DFT results

- GaCr₃Se₅ [C2/m, no. 12]: r2SCAN electron mass (along b) 2.0 m_e, electron mass (at 10° from a) 2.3 m_e, electron mass (at 10° from the normal to the ab plane) 5.6 m_e
- La₂AgInTe₅ [Cmc2₁, no. 36]: r²SCAN+rVV10 electron mass (along a) 0.23 m_e, electron mass (along c) 0.90 m_e, electron mass (along b) 2.3 m_e
- Tl₅PS₄F₂ [Amm2, no. 38]: r²SCAN+rVV10 electron mass (along b) 0.36 m_e, electron mass (along a) 0.41 m_e, electron mass (along c) 0.90 m_e
- Sc₂Si₉B₃₆C [Cm, no. 8]: r2SCAN electron mass (at 25° from [101]) 0.74 m_e, electron mass (along b) 0.80 m_e, electron mass (along [10−1]) 1.2 m_e
- C18H22I2N2O7 [C2]: r²SCAN+rVV10 electron mass (at 27° from c) 4.4 m_e, electron mass (along b) 6.3 m_e, electron mass (along [101]) 18 m_e
- Mg2ScTaO6 [R3]: r2SCAN electron mass (in the ab plane) 2.7 m_e, electron mass (along c) 3.6 m_e
- K₂PdSb₂ [Cmcm, no. 63]: r²SCAN+rVV10 electron mass (along a) 0.22 m_e, electron mass (along c) 1.7 m_e, electron mass (along b) 3.8 m_e
- o'-P₂O₅: r²SCAN+rVV10 electron mass (along b) 0.41 m_e, electron mass (along c) 0.60 m_e, electron mass (along a) 0.80 m_e
- CaBi2NiO6 [P21/c]: r²SCAN+U electron mass (at 13° from the normal to the ab plane) 0.87 m_e, electron mass (across that direction) 1.2 m_e
- LiBiNiF₆ [P4₂nm, no. 102]: r²SCAN+U electron mass (in the ab plane) 33 m_e, electron mass (along c) 4.4 m_e
- GdHCl2 [P63/mmc]: r²SCAN+rVV10 electron mass (in the ab plane) 42 m_e
- Na₂GaAlS₄ [I4̄, no. 82]: r2SCAN electron mass (in the ab plane) 0.33 m_e, electron mass (along c) 0.35 m_e